DFT results

formula, system, functional, remark, result
(0001)-oriented hexagonal La2O3 with a hydroxylated surface (OH coverage: 10.0 nm⁻²), "band of the bend of OH bonded to three La (the highest in wavenumber of 4 such; one mode per cell) at the reacting site before the step O-H* + O-HfCl3* → (O)2HfCl2* + HCl (earlier: HfCl4 binds at O-H and loses Cl as HCl), 1.2 nm² surface cell", DFT (PBEsol), "not checked against measurements; one of several forms of this termination; rough, from few k-points", per-cell infrared absorption intensity summed over x and y in the surface plane 130 km/mol
bare Mo(110), "band of the N-C stretch of CH2 bonded to two Mo and N (mixed with the N-C stretch of CH3 bonded to N; one mode per cell) at the reacting site after the step NMe2* → MeN=CH2* + H* (earlier: NMe2 is adsorbed alone), 1.1 nm² cell", DFT (PBEsol), not checked against measurements; the product may have lower forms, surface-normal component of the infrared intensity per cell 2.5 km/mol
GaAs(110) with OH and H coadsorbed one per site on all first-layer Ga and As atoms respectively, "band of the symmetric Mo-O stretch of O bonded to Mo (one mode per cell) at the reacting site after the step O-H* + MoO2Cl2 → O-MoO2Cl* + HCl, 1.4 nm² surface cell", r²SCAN+rVV10, not checked against measurements; the product may have lower forms, surface-normal component of the infrared intensity per cell 23 km/mol
amorphous SiO2 with 4.1 OH/nm², "band of the Hf-N stretch of N bonded to two C and Hf (one mode per cell) at the reacting site after the step (O)2Hf(NEtMe)2* + H2O → (O)2Hf(NEtMe)(OH)* + HNEtMe (earlier: Hf(NEtMe)4 binds at O-H and loses NEtMe as HNEtMe, then the grafted group loses NEtMe as HNEtMe to another O-H), 1.5 nm² surface cell", DFT (PBEsol), "not checked against measurements; one small patch, and a learned potential made the glass; the product may have lower forms; less sure, as it couples to atoms that were held; rough, from few k-points", per-cell infrared absorption intensity summed over x and y in the surface plane 270 km/mol
bare (0001)-oriented Ru, "band of the antisymmetric Ti-Cl stretch of Cl bonded to Ru and Ti (one mode per cell) at the reacting site after the step TiCl3* → TiCl2* + Cl* (earlier: TiCl4 dissociates at its bond to Cl), 1.0 nm² surface cell", rev-vdW-DF2, not checked against measurements; the product may have lower forms, surface-normal component of the infrared intensity per cell 0.0 km/mol
"silicon (001) (clean, 2x1 reconstruction)", "band of the rock of SiH2 bonded to Cl and Ge (one mode per cell) at the reacting site after the step SiH3Cl(g) → SiH2Cl* + H* (at neighbouring atoms of two dimers in one row (bare Si and bare Ge)), 2.4 nm² surface cell", DFT (PBEsol), not checked against measurements; the product may have lower forms, surface-normal component of the infrared intensity per cell 0.0 km/mol
bare (0001) surface of β-Si3N4, "band of the symmetric Si-C stretch of CH3 bonded to Si (one mode per cell) at the reacting site after the step SiMe3(NMe2) → SiMe3* + NMe2*, 1.5 nm² surface cell", DFT (PBEsol), "not checked against measurements; the product may have lower forms; rough, from few k-points", per-cell infrared absorption intensity summed over x and y in the surface plane 90 km/mol
"hydroxylated α-Al2O3(0001), with 15.3 bridging OH per nm²", "band of the torsion of CH3 bonded to Si (mixed with the skeletal bend at OH bonded to two Al; 3 modes per cell) at the reacting site before the step O-SiMe3* + ZnEt2 → O-ZnEt* + SiMe3Et (earlier: SiMe3(NMe2) binds at O-H and loses NMe2 as HNMe2), 1.4 nm² cell", DFT (PBEsol), "not checked against measurements; less sure, as it couples to atoms that were held", surface-normal component of the infrared intensity per cell 3.8 km/mol
(-111) facet of monoclinic HfO2 hydroxylated to 2.3 terminal and 2.3 bridging OH sites per nm², "band of the bend of OH bonded to two Hf (the 2nd highest in wavenumber of 4 such; one mode per cell) at the reacting site after the step O-H* + SiCl4 → O-SiCl3* + HCl, 1.3 nm² surface cell", rev-vdW-DF2, not checked against measurements; the product may have lower forms, surface-normal component of the infrared intensity per cell 0.4 km/mol
amorphous InGaZnO4 with 6.9 OH/nm², "band of the bend of OH bonded to Ga (mixed with the rock of CH3 bonded to Si; one mode per cell) at the reacting site after the step O-H* + SiMe3(NMe2) → O-SiMe3* + HNMe2, 1.2 nm² surface cell", DFT (PBEsol), "not checked against measurements; one small patch, and a learned potential made the glass; the product may have lower forms; rough, from few k-points", per-cell infrared absorption intensity summed over x and y in the surface plane 84 km/mol